Q: What does PBE+D3(BJ) give for a neutral native In interstitial in InGaSSe (#156) (supercell of 32 atoms)?
A: The maximum atomic displacement in the host lattice is 0.433 Å.

Q: What does PBE give for an Al dopant on a Ge site in LaPd2Ge2 (#69) ((110) biaxial strain ε∥ = +1.6% (ordered-cell indexing), 10% Al)?
A: The cell parameter a is 6.131 Å, the lattice parameter b is 6.339 Å, the lattice parameter c is 10.36 Å, the average distance from the dopant site to its 5 nearest neighbors is 2.537 Å and the change in cell volume per atom is 0.122 %.

Task: estimate the PBE result for MgCdZnO3 (#156).
Answer: cell parameter a 3.138 Å and lattice parameter c 7.793 Å

Task: estimate the PBEsol result for Al3N2As (#44).
Answer: electronic density of states near the Fermi level (within about 0.2 eV) 0.149 states/eV per atom

Q: What does PBEsol give for Na4Br3Cl (#221)?
A: The density is 3.054 g/cm^3, the average nearest-neighbor distance is 2.922 Å, the cell parameter a is 5.844 Å, the average nearest-neighbor distance around Br (CN = 6) is 2.922 Å and the average nearest-neighbor distance around Cl (CN = 6) is 2.922 Å.

Task: estimate the MACE-MPA-0+D3(BJ) (machine-learned potential) result for a B dopant on a Si site (site 2 of 2) in HfZrSi2O8 (#119) (site fraction 1/8).
Answer: substitution energy 3.2 eV

Q: What does HSE06 give for B2AsSb (#160)?
A: The calculated band gap is 1.3 eV.

Q: What does PBE give for the (010) surface of orthorhombic PtSi (Pnma) (3.6 Å film)?
A: The work function Φ is 5.0 eV.
In the lab, PtSi (Pnma) shows a work function of 4.97 eV.

Task: estimate the PBE+D3(BJ) result for NbWS3Se (P3m1).
Answer: cell parameter a 3.258 Å and lattice parameter c 12.11 Å

Task: estimate the PBE result for the (11-20) surface of CdMnSe2 (R3m) (6.4 Å film).
Answer: surface energy 0.3 J/m2

Task: estimate the CHGNet 0.3.0+D3(BJ) (machine-learned potential) result for a free-standing 2D crystal of SnO (tin monoxide) (#31) (layer number N = 1).
Answer: energy of cleavage 0.3 J/m2

Q: What does PBE+D3(BJ) give for a free-standing 2D crystal of 3R-molybdenum disulfide (#160) (layer number N = 1)?
A: The calculated direct band gap is 1.787 eV.

Task: estimate the PBE+D3(BJ) result for a free-standing 2D crystal of BiSbTe3 (#10) (layer count 2).
Answer: EA 4.3 eV

Task: estimate the MACE-MPA-0 (machine-learned potential) result for GeSi3C3Sn (#160).
Answer: formation energy 0.2 eV per atom

Q: What does r2SCAN give for β-gallium nitride (110) (6.4 Å thick layer)?
A: The valence band maximum below the vacuum level is 6.0 eV.
Measurements on GaN (P63mc) find an ionisation energy of 7.5 eV (p-type; sum of electron affinity and band gap).

Task: estimate the PET-OMat-S (machine-learned potential) result for Zr2CN (110) (#123) (9.3 Å thick layer).
Answer: surface energy 1.3 J/m2

Task: estimate the LDA result for a free-standing 2D crystal of 1T-titanium diselenide (layer number N = 1).
Answer: formation energy -1.1 eV per atom

Task: estimate the PBE result for HfZrSiGeO8 (Pm) (remark: doubtful).
Answer: harmonic mean of the directional hole effective masses 3.110 m_0

Task: estimate the r2SCAN result for InGa5P3As3 (10-10) (#157) (6.0 Å thick layer).
Answer: valence band maximum below the vacuum level 5.7 eV

Task: estimate the r2SCAN result for KLaTi2O6 (100) (#121) (5.5 Å thick layer).
Answer: valence band maximum below the vacuum level 5.2 eV

Task: estimate the PBE+D3(BJ) result for a neutral H interstitial in ZrTe2 (P-3m1) (under -0.75% of biaxial strain in the (0001) plane, 27-atom cell).
Answer: maximum atomic displacement in the host lattice 0.268 Å

Task: estimate the PBE result for a neutral vacant Pd site (12-fold site) in Pt3Pd2Ni3Si4 (#6) (supercell of 24 atoms).
Answer: mean radial shift ⟨Δr⟩ of the defect's first neighbours (negative if inward) -0.108 Å and maximum atomic displacement in the host lattice 0.223 Å

Q: What does revPBE give for the (11-20) face of SiC (silicon carbide) (#160) (7.7 Å thick layer)?
A: The work function Φ is 4.7 eV.
In experiments on SiC (phase not stated), the work function is 3.5 eV (thermionic emission).

Task: estimate the PBE result for HgCdSeTe (11-20) (#160) (4.6 Å thick layer).
Answer: EA 3.8 eV